[r2SCAN+D3(BJ)-ATM] monoclinic Na5H4F (#12): electron effective mass = 0.56 m_e
[hybrid DFT (HSE06)] rhombohedral MgCdSeTe (#160): electron effective mass = 0.16 m_e
[DFT (PBEsol)] tetragonal InAl4Sb5 (#119) (remark: doubtful): electron effective mass = 0.13 m_e
[DFT-LDA] tetragonal CuAg2InTiSe4 (#111): electron effective mass = 0.63 m_e